We ran LAK on r²SCAN geometries on an O atom (bonded to 1 In, 1 Ga and 2 Zn; 2.47 Å from the defect) at an O vacancy holding one H (charge -1; as H on metal; the missing O was bonded to 3 In and 1 Zn; nearest metals Zn at 1.7 Å, In at 2.0 Å, In at 2.3 Å, In at 2.3 Å and Zn at 3.0 Å) in InGaZnO4 with an amorphous structure (remark: such values missed their lab check; a learned potential made the glass; it may ionize in a larger cell; metals trap two of the electrons, and in HSE06 such forms are almost never as stable as charge +1) and found that its C_Q(¹⁷O) is 3.59 MHz.